Simulation summary

crystal  symmetry  system  theory  remark  result
H-terminated Ge(111) (one H per surface Ge atom)  -  etch step (*Ge)GeBr3 + HCl(g) → *GeH + GeBr3Cl(g) (HCl breaking the last Ge-Ge back bond), 1.25 nm² slab model  r2SCAN+rVV10  -  length of the newly formed Ge–H bond in the product 1.54 Å
Pt(PF3)* → Pt* + PF3* on the Pt(111) surface  -  -  harmonic transition-state theory on rev-vdW-DF2  this method missed its lab check on barriers  log10 k_f(200 °C) in s⁻¹ 6.7; log10 k_f(300 °C) in s⁻¹ 7.7; log10 k_f(400 °C) in s⁻¹ 8.4; log₁₀(k_−1/s⁻¹), reverse step, per site with θ = 1 for each reacting adsorbate, T = 300 °C 10.0
reaction Al(N(CH3)2)(Me-amd)* → Al(Me-amd)* + N(CH3)2* on Al/Cu-terminated η2-CuAl(001) (axes b < c < a)  -  Me-amd: N,N'-dimethylacetamidinate  RPBE//rev-vdW-DF2  this method puts whole depositions too far uphill  reaction energy with each species adsorbed separately 0.68 eV
Al3Ni2  P-3m1  vacancy-assisted Be migration, substitutional on the Ni site, paired with V_Ni  RPBE on r2SCAN geometries  not checked against measurements  solute–vacancy binding enthalpy at 0 K (positive when the pair is bound) 0.04 eV
aluminum nitride (AlN)  -  pair made of an O substitutional on N and a Zn substitutional on Al, charge +1, spin 1/2, about Cs symmetry, nucleus: Zn with 3 N at 1.92 to 2.13 Å and 1 O at 2.15 Å, part of the defect, 2.13 Å from the atom with the most spin  DD-PBE0 on HSE06 geometries  -  quadrupole coupling constant of ⁶⁷Zn -44.9 MHz; net unpaired spin inside the atomic Voronoi polyhedron 0.054 electrons
W(001)/orthorhombic Hf0.5Zr0.5O2/W(001) stack  -  O atom (bonded to 2 Hf at 2.12 to 2.26 Å and 2 Zr at 2.17 to 2.23 Å; 3.6 Å from the defect's centre; 4.1 Å into the orthorhombic Hf0.5Zr0.5O2 from the electrode's outer plane that the polarization points towards) at interstitial H (1.4 Å outside the electrode's outer plane that the polarization points towards) in a stack  PBEsol ΔSCF on r2SCAN geometries  atoms' shifts narrowly missed their lab check; one small model of the interface; the shift's zero is unsure by a few tenths of an eV  O 1s core-level binding-energy shift relative to the mean line 3 to 5.5 Å from the metal in the defect-free orthorhombic Hf0.5Zr0.5O2 0.18 eV; initial-state part of the O 1s shift (relative to the mean line 3 to 5.5 Å from the metal in the orthorhombic Hf0.5Zr0.5O2 without the defect) 0.24 eV; final-state (screening) part of the O 1s shift (relative to the mean line 3 to 5.5 Å from the metal in the orthorhombic Hf0.5Zr0.5O2 without the defect) -0.06 eV
ZnO  P63mc  wurtzite structure, in compression along [10-10], other stresses relaxed  DFT (r2SCAN)  on a coarse k-mesh that may miss the band edges  band-gap energy at the highest point of the r2SCAN stress–strain curve 1.26 eV
an extra S atom in amorphous Ta36Si14N50  -  in one cell, at the highest saddle of the easiest endless path, with nearby atoms Si 2.03, Ta 2.34, Ta 2.61, Ta 2.63 Å away, without zero-point energy  PBEsol on rescaled r2SCAN geometries  not checked against measurements; a cell of the glass isn't fully settled; the settled glass's own saddles weren't calculated, which makes the barrier unsure; a most stable site has a host atom moved to another place, and a lower one may have been missed; for H in metallic glasses such barriers are mostly above the measured ones; a learned potential made the glass  activation energy of the diffusion coefficient 3.36 eV
monoclinic HfO2  P21/c  Sn on Hf's site next to W on Hf's site, charge 0, spin 1, about C1 symmetry, nucleus: Hf with 7 O at 2.05 to 2.24 Å, 3.56 Å from the atom with the most spin, mean of 2 alike  hybrid DFT (HSE06)  -  net unpaired spin inside the atomic Voronoi polyhedron 0.003 electrons; d-orbital spin population in the atom's PAW sphere 0.002 electrons
the reaction MoH2Cp2* + O* → MoH2(Cp)* + cyclo[CH(O)CHCHCHCH]* on Mo(321) precovered with 10.8 O per nm²  -  1.67 nm² cell  harmonic transition-state theory on r2SCAN+rVV10//rev-vdW-DF2  the same calculation in rev-vdW-DF2 missed its lab check on clean surfaces' barriers; an adsorbate's ring lies on the surface, and has nearly left its metal; an adsorbed state may be short-lived; it may split as it lands; the barrier may be far too high, as the path may not begin at the reactant's lowest pose; the layer rearranges into a higher form than its reference, and a lower one may exist; the barrier may be too low, as DFT didn't follow the whole path; DFT didn't follow the whole path; may be too fast, as any rise to the separated fragments isn't counted  log10 of the forward reaction rate per site in s⁻¹ at unit coverages and 200 °C -20.6; log10 of the forward reaction rate per site in s⁻¹ at unit coverages and 300 °C -14.8; log10 of the forward reaction rate per site in s⁻¹ at unit coverages and 400 °C -10.8
the reaction Ir(acac)(CO)2* → Ir(CO)2* + acac* on Ir(211) precovered with 2.2 Si per nm²  -  1.82 nm² cell, acac: acetylacetonate  harmonic transition-state theory on r2SCAN+rVV10//rev-vdW-DF2  the same calculation in rev-vdW-DF2 missed its lab check on clean surfaces' barriers; the saddle has no imaginary mode on a rigid slab; may be too fast, as any rise to the separated fragments isn't counted  log10 k_f(200 °C) in s⁻¹ 6.9; log10 k_f(300 °C) in s⁻¹ 8.2; log10 k_f(400 °C) in s⁻¹ 9.2; log₁₀ of the surface reaction probability per collision from the gas phase at 300 °C 0.0
bare Re(0001) substrate  -  ordered monolayer of the thiol C12H26S (R-SH → RS* + ½ H2, R = dodecyl), areal density 3.81 nm⁻², 1-molecule supercell  optB88-vdW on rev-vdW-DF2 geometries  not checked against measurements; noisy by about 0.05 eV  work function of the bare surface 5.26 eV
non-crystalline In–Ga–Zn oxide with [In]:[Ga]:[Zn] = 10:1:1  -  In atom (bonded to 6 O; 3.89 Å from the defect) at interstitial H (charge -1; as a hydroxyl; nearest metals Ga at 2.5 Å, In at 2.7 Å, In at 2.9 Å, In at 2.9 Å and In at 2.9 Å)  HSE06 on r2SCAN geometries  such values missed their lab check, which had only other elements; a learned potential made the glass; metals trap two of the electrons, and in HSE06 such forms are almost never as stable as charge +1  C_Q(¹¹⁵In) -161 MHz
beta-Si3N4 (0001) (clean surface)  -  surface Si atom (bonded to 3 N, and to C of the adsorbate; 0.2 Å below the adsorbate-free surface's top heavy atom) beside reacted SiHMe3 (split into C2H7Si (on N and Si) and CH3 (on Si)), areal coverage of 0.67 per square nanometer  HSE06 ΔSCF on r2SCAN+rVV10 geometries  its lab check passed, but had no case like this; the surface is metastable, as it has a lower form; other products may be lower  Si 2p3/2 BE (vs. E_vac of the adsorbate-free surface, one-point calibration to experiment) 107.16 eV; Si 2p3/2 BE shift from the substrate signal 0.35 eV
cubic yttrium oxide  -  pair made of interstitial O and interstitial O, charge -1, spin 1/2, about C1 symmetry, nucleus: O with 1 O at 2.22 Å and 4 Y at 2.26 to 2.36 Å, 2.22 Å from the atom with the most spin  hybrid DFT (HSE06)  this charge is never the stable one  oxygen-17 hyperfine interaction tensor eigenvalue closest to zero -10.9 MHz; ¹⁷O HFC principal value A_ii (second largest in magnitude) -11.6 MHz; largest-magnitude principal value of the ¹⁷O hyperfine tensor -191 MHz; core-polarisation term of the isotropic ¹⁷O HFCC 51.5 MHz
zinc-blende ZnS  -  Ge interstitial, in the lowest-energy configuration along its migration path  DD-r2SCAN  a rival form or path lies close; not checked against measurements  defect relaxation volume for q = 0 31.7 Å³
interstitial F in amorphous In-Ga-Zn-O with an In:Ga:Zn atomic ratio of 5:1:6  -  site where it relaxes to a fluoride ion in the -1 charge state, F coordinated to Zn (2.02 Å) and In (2.05 Å), Fermi level at the CBM, relative to ½F2  hybrid DFT (HSE06)  a learned potential made the glass; not checked against measurements; one site in one model  formation energy of the defect in the -1 charge state -2.94 eV
attack of aqueous F⁻, accompanied by NH4⁺, that breaks the Si–Si bond of the Si cluster model SiH(SiH3)(OH)-SiH3  -  3 extra explicit H2O, [preassociated etchant] = 1 M, associative mechanism  LC-ωPBE-D3(BJ)/SMD//B3LYP-D4  this method missed its lab check  Gibbs free energy of the reactant complex relative to the separated reactants at 25 °C 17.4 kJ/mol; first transition-state free energy referenced to the reactants at infinite separation (silicon–fluorine bond formation, 25 °C) 46.4 kJ/mol; free energy of intermediate 1 (adduct) at 25 °C with respect to the separated reactants 30.8 kJ/mol; G_rel of the second TS (Si–Si bond rupture, 25 °C, zero at the isolated reactants) 78.5 kJ/mol; Gibbs free energy of the second intermediate (bond cleaved, new group on the central atom) relative to the separated reactants at 25 °C 69.8 kJ/mol; G_rel of the 3rd TS (H transfer, T = 25 °C, zero at separated reactants) 65.2 kJ/mol
adsorbate-free Cu(100)  -  N atom (in NH2; bonded to 2 H, and to 2 Cu of the surface; one of 2 alike) of the adsorbed product of the step N2H4 → NH2* + NH2* (N2H4 dissociates at its N-N bond), areal coverage of 0.99 per square nanometer  PBEsol ΔSCF on r2SCAN+rVV10 geometries  not checked against measurements; the product may have lower forms  N 1s binding energy shift with respect to N bound to 2 H and another N in gaseous N2H4 (adsorbate-free surface's work function added) -3.59 eV
In-Zn-O in the amorphous phase (In:Zn at. ratio 1:3)  -  O atom (neighbours Zn at 1.89 Å (which has 3 O), Zn at 2.07 Å (4 O), In at 2.17 Å (6 O), In at 2.26 Å (5 O); 2.56 Å from the defect) at an O vacancy (charge +2; the missing O was bonded to 1 In and 3 Zn; nearest metals Zn at 2.2 Å, Zn at 2.2 Å, In at 2.6 Å, Zn at 2.6 Å and Zn at 3.5 Å), spectral broadening 1 eV, measured ZnO peak used as the energy calibration standard  r2SCAN with a full core hole  not checked against measurements; a learned potential made the glass  oxygen K-edge photoabsorption cross section at peak 1 of 3 1.03 Mb; O K-edge XAS peak cross-section (peak 2 of 3) 0.80 Mb; σ_peak (O K-edge XAS, peak 3 of 3) 0.45 Mb
SiH3CH3(ads) → SiH2CH3(ads) + H(ads) on Si-terminated CoSi2(111), CH3-precovered at 5.4 nm⁻²  -  lateral cell area: 1.12 nm²  RPBE//rev-vdW-DF2  the surface itself rearranges; DFT didn't follow the whole path; the reactant is unbound in this method, so this means little  E_TS − E_IS, with the adsorbed reactant as initial state 0.76 eV
hydroxylated α-Al2O3(0001) surface with 15.3 bridging OH groups per nm²  -  O atom (in CH3AlClO3; bonded to O and C; accepting an H bond from O) of the adsorbed product of the step O-AlMeCl* + O3 → O-AlCl(CH2-OOOH)* (earlier: AlMe2Cl monomer binds at O-H and loses Me as CH4), areal coverage of 0.73 per square nanometer  r2SCAN ΔSCF on r2SCAN+rVV10 geometries  not checked against measurements; the product may have lower forms  O 1s core-electron binding energy shift (ΔCEBE) relative to O bound to O in an isolated O3 molecule -4.20 eV; initial-state term of ΔE_B(O 1s) relative to O bonded to O in gaseous O3 -2.34 eV; final-state contribution ΔE_final to the O 1s BE shift from O bonded to a neighboring O in gaseous O3 -1.86 eV
oxygen interstitial near the heterointerface of an amorphous HfO2 film on amorphous InGa3Zn2O8  -  0.1 Å from interface 2 on the a-HfO2 side, q = +2: 1 In + 2 O neighbours, q = -2: 2 Ga + 1 In + 1 Zn neighbours  hybrid DFT (HSE06)  one site in one model; the glass itself may hold the carrier; the defect moves or rebonds away from this site; its depth differs with its charge; this method missed its lab check; includes rebonding  ΔQ = (Σ m_i ΔR_i²)^½ between charge states +2 and +1 27.1 amu^½ Å
non-crystalline In–Ga–Zn oxide with [In]:[Ga]:[Zn] = 2:1:3  -  Ga atom (bonded to 5 O; 3.39 Å from the defect) at an O vacancy (charge +2; the missing O was bonded to 3 In and 1 Zn; nearest metals In at 2.3 Å, In at 2.3 Å, In at 2.4 Å, Zn at 2.8 Å and Zn at 3.3 Å)  DFT (r2SCAN)  not checked against measurements; a learned potential made the glass; without the cell's charged background, about 0.2 eV higher per unit of positive charge; with the core hole its sign may differ  Ga 1s binding energy shift without final-state effects, relative to the Ga average in the defect-free film 0.05 eV; initial-state chemical shift of the Ga 1s XPS binding energy from the same atom's defect-free value -0.13 eV
Au on Zr's site in amorphous Cu50Zr50  -  mean over sites  DFT (r2SCAN)  not checked against measurements; a learned potential made the glass; only 1 site gave a value  substitution energy with bulk Au and bulk Zr as reference states -0.44 eV
clean (010) face of β-Ga2O3  -  reaction TiCl4 → TiCl3* + Cl* (dissociative adsorption), lateral cell area of 1.37 nm²  r2SCAN+rVV10  other bonds change too; the saddle covers only a later part of the step  TS distance between the Ti and O atoms that become bonded 1.89 Å; TS distance between the Cl and Ga atoms that become bonded 2.18 Å; d(Ti–Cl) at the TS (bond cleaved) 3.04 Å; lower bound on the imaginary mode frequency at the first-order saddle point 64 cm^-1
amorphous SiO2 with a surface OH concentration of 4.1 × 10¹⁴ cm⁻²  -  etch step (*O)2SiF2 + HCl(g) + NH3(g) → (*O)SiClF2 + *OH + NH3(g) (HCl breaking the Si-O back bond, with NH3 as the proton's relay; once the site has reacted with 1 HF), cleavage of the 1.61 Å bond of the Si initially coordinated by F at 1.57 and 1.58 Å and O at 1.60 and 1.61 Å, cell area 1.45 nm²  rev-vdW-DF2//r2SCAN+rVV10  not checked against measurements; a proton is already shared or passed in the adsorbed state; one patch of a glass that a learned potential made; one site of one small amorphous model; the surface is metastable, as it has a lower form  total adsorption energy of the two co-adsorbed reactants (negative for exothermic adsorption) -2.03 eV
Hf0.5Zr0.5O2:(Y,P) in the polar Pca2₁ phase, on 6.25% and 6.25% of cation sites respectively  -  0 GPa, Hf14Zr14Y2P2O64 quasirandom supercell, single configuration, single domain, 1-axis on the long axis, 3-axis on the polarization vector as defined from cubic fluorite  DFT-LDA  not checked against measurements  stiffness matrix element C44 77 GPa; stiffness matrix element C55 70 GPa; stiffness matrix element C66 103 GPa
Nb_Mo+F_S complex, two substituents on neighbouring sites, in isolated free-standing monolayer 2H-MoS2  -  -  hybrid DFT (HSE06)  -  stable charge state at midgap Fermi level 0.00 e; largest stable q (signed) 0.00 e; lowest stable charge state -1 e
single H atom on NiSi(111) (Ni/Si termination) with 1.7 preadsorbed CH2CHCH2 per nm²  -  lateral cell area: 1.16 nm²  rev-vdW-DF2  -  shortest H–Si bond length between adsorbate and surface 1.51 Å
a parallel bilayer of GaSe-type AlS sliding from AbbA BccB to AbbA CaaC stacking  -  sites lettered from the bottom, anions in capitals  rev-vdW-DF2  the same calculation in r2SCAN+rVV10 missed its lab check  domain wall width w_shear (FK model) 4.40 nm
NbAl3  I4/mmm  D022 structure, in shear on (001) along [110], other stresses relaxed  DFT (PBEsol)  -  τ_true(γ = 1.4%) 1.54 GPa; τ_true(γ = 3.5%) 3.81 GPa; τ_true(γ = 7%) 7.47 GPa; τ_true(γ = 10.5%) 10.8 GPa; τ_true(γ = 14%) 13.7 GPa; τ_true(γ = 17.5%) 15.9 GPa